Computed values

r2SCAN gives an Ag<sub>Al</sub> center in w-aluminum nitride (spin-polarized, total moment 1 μB at charge state -1 and 0 μB at charge state -2) (remark: such values missed their lab check) an emission width at 0 K (electron capture at charge -1) of 0.44 eV.
r2SCAN+rVV10 predicts that (0001)-oriented wurtzite Ga<sub>0.67</sub>Sc<sub>0.33</sub>N between short-circuited rhodium-terminated RhAl(001) electrodes (8 cation planes thick, ordered alloy with zigzag chains of the rarer cation, CsCl-type RhAl strained to fit the film, abrupt single-domain model, at the interface that the polarization points away from) (remark: not checked against measurements) has a distance from the film's outermost cations to the electrode's first plane of 2.52 Å, a buckling of the electrode's first plane of 0.16 Å, a Bader charge of the nearer half of the electrode of 1.91 e/nm², a mean Bader charge of the film's outermost N of -1.49 e and a greatest height of the film's N beyond its outermost cations of 0.76 Å.
r2SCAN on r2SCAN+rVV10 geometries predicts that the reaction Si-O + NH3 → Si-NH2 + H-O of one molecule with one Si-O bond in Y<sub>2</sub>Si<sub>2</sub>O<sub>7</sub> in the amorphous state (attack at the Si of one SiO4 unit, 1.67 Å bond taken as typical, leaving O shared by 2 Si with a bridging angle of 123°) (remark: the same calculation in r2SCAN+rVV10 missed its lab check on reaction energies; a learned potential made the glass; other bonds change too; the search is unsure in glasses with a metal) has a reaction energy (from the free gas and the empty glass, negative if favourable) of 1.53 eV.
r2SCAN+rVV10//rev-vdW-DF2 gives HCOOH* dissociating to HCOO* + H* on Rh(111) at 2.5 Me-amd/nm² (1.57 nm² cell, Me-amd: N,N'-dimethylacetamidinate) (remark: the same calculation in rev-vdW-DF2 missed its lab check on clean surfaces' barriers; the slab's lower magnetic state isn't used) an activation barrier from the adsorbed reactant of 0.33 eV and a reverse activation barrier from the separately adsorbed products of 1.17 eV.
rev-vdW-DF2 gives the band of the Hf-O stretch of OH bonded to Hf (3 modes per cell) on hydroxylated m-HfO<sub>2</sub>(-111) surface (OH coverage: 2.3 nm⁻² terminal, 2.3 nm⁻² bridging) (simulation cell of 1.3 nm²) (remark: such values missed their lab check in r2SCAN+rVV10) a harmonic wavenumber (intensity-weighted mean) of 517 cm-1.
RPBE ΔSCF on r2SCAN+rVV10 geometries gives a surface Ru atom (bonded to 9 Ru, and to W of the adsorbate; 0.1 Å below the adsorbate-free surface's top heavy atom) beside intact adsorbed W(NtBu)2(NMe2)2 on bare Ru(0001) (coverage 0.63 per nm²) (remark: its lab check passed, but had no case like this; partly dissociated, with a bond stretched by over 18%; at best metastable, as a reacted form is lower) a core-level Ru 3d5/2 binding energy (from the Fermi level, calibrated to one measured line) of 279.77 eV and a core-level Ru 3d5/2 binding-energy shift (relative to the substrate's own line) of -0.23 eV.
r2SCAN gives the (V<sub>Sn</sub>–Zr<sub>Sn</sub>) defect complex in tetragonal rutile tin dioxide (in the most stable geometry along its diffusion pathway) (remark: not checked against measurements) a relaxation volume (charge -4, Fermi level at the valence band top) of 14.9 Å³ and a relaxation volume (charge -4, Fermi level at the conduction band bottom) of -19.3 Å³.
r2SCAN predicts that an O atom (bonded to 1 In, 1 Ga and 1 Zn; 3.51 Å from the defect) at an O vacancy (charge 0; the missing O was bonded to 1 In, 1 Ga and 1 Zn; nearest metals Zn at 1.5 Å, In at 1.6 Å, Ga at 2.6 Å, Ga at 3.3 Å and In at 3.7 Å) in amorphous InGaZnO<sub>4</sub> cooled from the melt at 3 K/ps (remark: such values missed their lab check; a learned potential made the glass; the sign means little, as η is near 1) has a quadrupole coupling C_Q of ¹⁷O of 3.58 MHz and a field-gradient asymmetry η of 0.95.